First-principles data

InGaSSe [P3m1], sheet, 3 layers / PBE+D3(BJ) / mean NN distance: 2.513 angstrom / vertical distance between the top and bottom atoms: 21.14 angstrom / average interlayer spacing: 8.049 angstrom
GdRuPdSi2 [I-4m2] / GGA-PBE / mean atomic volume: 17.0 Å³/atom
Ge4Te3Se, sheet / r²SCAN / E_vac − E_CBM: 3.31 eV
rock-salt NaBr [Fm-3m], neutral Br vacancy, 32-atom cell, Na-rich / PBE+D3 (remark: doubtful: it includes the strain energy of another functional's geometry) / E_f: 1.01 eV
(0001) Ni3Sn surface [P63/mmc, No. 194], film thickness 6.4 Å / optB88-vdW (remark: doubtful: it includes the strain energy of another functional's geometry) / surface formation energy: 1.69 J/m^2
WTiMoS6 [P3m1, No. 156] / r²SCAN+D3(BJ) / average DOS within approximately ±0.4 eV of the Fermi level: 0.179 states/eV per atom
ScInGa2Al2N6 [Cm, No. 8] / r²SCAN / electron effective mass m*: 0.25 m_e
CdHg6Se2Te5 [R3m] / GGA-PBE / calculated highest occupied to lowest unoccupied eigenvalue gap: 0.000 eV
(001) arsenopyrite FeAsS surface, film thickness 10.5 Å / GGA-PBEsol (remark: doubtful) / electron work function: 4.87 eV
(11-20) YTaC2 surface [R-3m, No. 166], film thickness 9.7 Å / r²SCAN / electron work function: 3.03 eV
ScIn2Al2GaN6 [Cm, No. 8] / PW91 / electron effective mass m*: 0.21 m_e
MoSeTe [R3m, No. 160], atomically thin sheet, 5 layers thick / PBE+D3(BJ) / mean NN distance: 2.594 angstrom / vertical distance between the top and bottom atoms: 29.64 angstrom / average interlayer spacing: 6.538 angstrom
Sb3GaSe4Te2, atomically thin sheet / HSE (remark: doubtful) / E_vac − E_CBM: 4.61 eV
SbInSeTe2 [R3m, No. 160], atomically thin sheet, 1 layer thick / PBE+D3(BJ) / cleavage energy: 0.45 J/m^2
CrB-type CaSi [Cmcm], (001) surface, 3.9 Å film / GGA-PBEsol / average DOS within approximately ±0.2 eV of the Fermi level: 1.213 states/eV per atom
ZrWC [P3m1], (11-20) surface, 6.2 Å film / GGA-PBE / electron work function: 3.22 eV
(010) MgCd2ZnS4 surface [Cm, No. 8], film thickness 10.0 Å / PET-OMAD-S+D3(BJ) (machine-learned potential) / surface formation energy: 0.66 J/m^2
(001) rock-salt PbTe surface [Fm-3m, No. 225], film thickness 9.7 Å / r²SCAN / mean NN distance: 3.170 angstrom / film thickness measured between the outermost atomic centers: 6.450 angstrom / shortest interatomic distance: 3.114 angstrom
SiC [Imm2, No. 44], N dopant on a C site, 25% N doping, +2.25% biaxial strain in the (110) plane / LDA / calculated largest gap near EF: 0.934 eV / calculated highest occupied to lowest unoccupied eigenvalue gap: 0.000 eV [observed: undoped SiC (phase not stated): band gap = 2.3 eV (298 K, one of two polymorphs)]
diamond cubic Si [Fd-3m], (001) surface, 10.9 Å film, hydrogen-capped / HSE06@PBE / ionization potential (IP): 5.35 eV
Zr2Al [I4/mcm], neutral C interstitial, 24-atom cell / LDA / average DOS within approximately ±0.4 eV of the Fermi level: 0.994 states/eV per atom
(110) MnNiAl2 surface [P4/mmm, No. 123], film thickness 5.9 Å / rev-vdW-DF2 / electron work function: 4.88 eV
(11-20) CuPt-ordered InAlP2 surface [R3m, No. 160], film thickness 6.1 Å / GGA-PBEsol / ionization potential (IP): 5.47 eV
SnPtS4 [P2/m, No. 10], atomically thin sheet, 1 layer thick / PBE+D3(BJ) / electron effective mass m*: 0.52 m_e